Simulation summary

HSE06-D3(BJ)//r2SCAN+rVV10 with a ωB97M-V cluster correction run on bare siloxane-reconstructed α-quartz SiO2(0001), etch step (*O)SiF3 + HCl(g) → *OH + SiClF3(g) (HCl breaking the last Si-O back bond; once the site has reacted with 3 HF), 1.44 nm² supercell (remark: r2SCAN+rVV10 missed its lab check on barriers) finished: activation energy Ea with respect to the adsorbed reactant state = 1.49 eV, energy of the transition state with respect to the infinitely separated reactants = 1.25 eV, E(TS) − E(adsorbed products) = 1.21 eV, overall reaction barrier, taken as the greatest climb from any state to a later one on the energy profile including desorption = 1.49 eV
HSE06-D3(BJ)//r2SCAN+rVV10 run on Ge(110), with one H on each top Ge atom, etch step (*Ge)(*GeH)2Ge(OCH3) + H2O(g) → (*Ge)(*GeH)Ge(OCH3)(OH) + *GeH2 (H2O breaking the Ge-Ge chain bond), 1.36 nm² cell (remark: r2SCAN+rVV10 missed its lab check on barriers) finished: activation energy Ea with respect to the adsorbed reactant state = 2.19 eV, energy of the transition state with respect to the infinitely separated reactants = 1.94 eV, Ea,rev = 0.89 eV, overall reaction barrier, taken as the greatest climb from any state to one after it = 2.19 eV